DFT results

crystal & symmetry & system & theory & remark & result \\
\hline
Si (silicon) & - & Ge on a lattice site adjacent to a C interstitial defect, q = +1, S = 1/2, approximate Cs symmetry & HSE06 & sensitive to the k-mesh & total spin population on the C atoms 0.57 electrons; total spin population on the Ge atoms 0.00 electrons; total spin population on the Si atoms 0.43 electrons \\
4H-SiC & P63mc & vacancy of C next to interstitial H, 4H polytype, charge 0, spin 1/2, on the quasi-cubic site of C, about Cs symmetry & r2SCAN on HSE06 geometries & - & total spin population on the C atoms 0.26 electrons; total spin population on the H atoms 0.14 electrons; total spin population on the Si atoms 0.59 electrons \\
C (carbon) & Fd-3m, #227 & N interstitial defect, q = 0, S = 1/2, approximately C_2v symmetry & r2SCAN on HSE06 geometries & - & total spin population on the C atoms 0.99 electrons; total spin population on the N atoms 0.01 electrons \\
beta-gallium oxide & C2/m, #12 & C on the O site, charge state +1, total spin 1/2, O site with CN = 3 (avg. O–Ga 1.87 Å), point group ≈ Cs & HSE06 & this charge is never the stable one & total spin population on the C atoms 0.61 electrons; total spin population on the Ga atoms 0.12 electrons; total spin population on the O atoms 0.27 electrons \\
low quartz (silica) & - & C on the O site adjacent to N on the O site, charge state 0, total spin 1/2, approximate point group C1 & r2SCAN on HSE06 geometries & - & total spin population on the C atoms 0.67 electrons; total spin population on the N atoms 0.17 electrons; total spin population on the O atoms 0.10 electrons; total spin population on the Si atoms 0.07 electrons \\
β-silicon nitride & P63/m, #176 & C interstitial defect, q = +3, S = 1/2, approximate Cs symmetry & PBEsol on HSE06 geometries & - & total spin population on the C atoms 0.49 electrons; total spin population on the N atoms 0.38 electrons; total spin population on the Si atoms 0.13 electrons \\
Si2N2O & Cmc21 & C on N's site next to a vacancy of O, charge +2, spin 1/2, about C1 symmetry & r2SCAN on HSE06 geometries & - & total spin population on the C atoms 0.79 electrons; total spin population on the N atoms 0.10 electrons; total spin population on the O atoms 0.07 electrons; total spin population on the Si atoms 0.04 electrons \\